DFT results

formula  symmetry  system  method  remark  result
rhodium monosilicide  Pnma, #62  oxygen atoms inserted at random interstitial positions, 3.0 for every 100 atomic sites of the perfect crystal  DFT-PBEsol  many defects may have changed form on relaxing  density of states at the Fermi level 0.33 states/(eV atom)
gaseous SiMeF⁻  -  doublet, anion of: fluoro(methyl)silicon  ωB97X-D3(BJ)  -  Si-C distance 1.951 Å; Si-F distance 1.705 Å; C-Si-F angle 96 degrees
methyl-terminated amorphous SiO$_2$ with residual OH (2.8 Si-CH$_3$ and 1.4 OH per nm²), a model of SiOCH  -  HfCl4 adsorbed on a full inhibitor layer of bis(dimethylamino)dimethylsilane (bound by SiMe2(NMe2)2 + H* → SiC4H12N* + C2H7N; 0.7 per nm²), 1.45 nm² surface unit cell, gas-phase pressure of 10 Pa  transition-state theory on rev-vdW-DF2//r2SCAN+rVV10  not checked against measurements; one patch of a glass that a learned potential made; the slab may have a lower form; with estimated vibrations  log10 of the equilibrium fractional coverage by the intact molecule, ignoring reactions (250 °C) -9.4
lanthanum-doped ZrO$_2$, antipolar orthorhombic phase (Pbca), 18.8% of cation sites doped, 4.69% of oxygen sites vacant as compensation  -  fully relaxed, single Zr$_{26}$La$_6$O$_{61}$ SQS  r2SCAN+rVV10  -  mean Bader charge of La 2.15 e; mean Bader charge of Zr 2.67 e; mean Bader charge of O -1.35 e
elemental silicon  -  substitutional nitrogen atom paired with a substitutional zinc atom, defect charge -1, point group C3v  HSE06 at r2SCAN's lattice  -  mean distance from N to 3 Si neighbours (for the defect's N, 64-site cell, one k-point) 1.862 Å
amorphous gallium zinc oxide with an atomic Ga:Zn ratio of 5:1  -  Ga atom (bonded to 4 O; 3.17 Å from the defect) at interstitial H (charge +1; as a hydroxyl; nearest metals Ga at 2.4 Å, Zn at 2.4 Å, Ga at 2.6 Å, Ga at 3.1 Å and Ga at 3.2 Å)  DFT (r2SCAN)  not checked against measurements; a learned potential made the glass; without the cell's charged background, about 0.2 eV higher per unit of positive charge; with the core hole its sign may differ  initial-state Ga 1s binding-energy shift (relative to its element's mean in the defect-free film) 0.14 eV; initial-state Ga 1s binding-energy shift (relative to the same atom without the defect) 0.22 eV
Bi$_3$Sr  Pm$\bar{3}$m, #221  at the r2SCAN equilibrium geometry  HSE06 + Boltzmann transport with a constant mean free path  the same calculation in r2SCAN missed its lab check; without dispersion, so weakly bound layers or chains may lie too far apart  apparent carrier density from the size of the mean Hall coefficient at 295 K 4.68 ×10²² cm⁻³; Hall mobility at 295 K per nm of mean free path 1.02 cm²/(V s)
a C dangling bond (backed by three C, a C on a Si site of the top layer) near the interface of SiO2 on the polar faces of 4H-SiC (model 4)  -  0.9 Å into the 4H-SiC from interface 1, the Si face, (0001), of 4H-SiC against SiO2, total charge 0, reaction: C• + HF → C-F + H  r2SCAN+rVV10 + transition-state theory with a kT/h prefactor  one path at one site in one model; not checked against measurements  log10 of the zero-point-corrected forward rate per second (at 125 °C) -15.0; log10 of the zero-point-corrected forward rate per second (at 400 °C) -3.3; log10 of the zero-point-corrected reverse rate per second (at 125 °C) 3.2; log10 of the zero-point-corrected reverse rate per second (at 400 °C) 7.4
isolated neutral C–Os diatomic system  -  lowest-energy electronic solution found, vs. two non-interacting atoms  scalar-relativistic Hartree-Fock  not checked against measurements  interaction energy (0.5 Å apart) 695.2 eV; interaction energy (0.6 Å apart) 386.5 eV; interaction energy (0.7 Å apart) 220.9 eV
a-Si$_3$N$_4$ slab terminated by NH$_2$ (4.3 nm⁻²) and NH (4.3 nm⁻²)  -  reaction [C11H19O2]* + RuO4 → [C11H19O2]O2RuO2* at a full inhibitor layer of 2,2,6,6-tetramethyl-3,5-heptanedione (enol) (bound by Hthd + NH2* → C11H19O2* + NH3; 1.7 per nm²), less one molecule per cell,, 1.16 nm² supercell  optB88-vdW//r2SCAN+rVV10  not checked against measurements; its edge-sharing tetrahedra may be unusually reactive; one patch of a glass that a learned potential made; the reference layer relaxed to a lower form; the slab has a lower form  transition-state energy (relative to the separated reactants) -0.37 eV; activation barrier (from the adsorbed state) 0.52 eV; reaction energy (from the separated reactants to the adsorbed products) -1.24 eV
Sn solute at the Σ5 (210)[001] STGB in bcc Mo  -  areal solute density 1.13 atoms/nm²  DFT-PBEsol  the same calculation in r2SCAN missed its lab check  segregation energy from its most stable site in bulk Mo (negative if bound) (most stable site) -0.86 eV
the reaction CH2C(O)CHNCH2O* + O* → CH2C(O)CHNCHO* + OH* on Cu(111)  -  -  harmonic transition-state theory on optB88-vdW//rev-vdW-DF2  the same calculation in rev-vdW-DF2 missed its lab check on barriers  log10 of the forward rate constant in s⁻¹ (200 °C, per site at unit coverages) 5.3; log10 of the forward rate constant in s⁻¹ (300 °C, per site at unit coverages) 6.7; log10 of the forward rate constant in s⁻¹ (400 °C, per site at unit coverages) 7.7; log10 of the backward rate constant in s⁻¹ (300 °C, per site at unit coverages) 1.5